Computed values

When C on O's site with added H near the interface of amorphous SiO2 on amorphous InGaZnO4 (2.2 Å into the amorphous InGaZnO4 from interface 2) is calculated with HISS (remark: one site in one model; a metastable level in HSE06; the passivant doesn't stay bonded at the defect; includes a wider rearrangement of the stack; an unsure charge correction; the same calculation in HSE06 missed its lab check), the (+4/+3) charge transition level above the VBM of amorphous InGaZnO4 is 2.14 eV.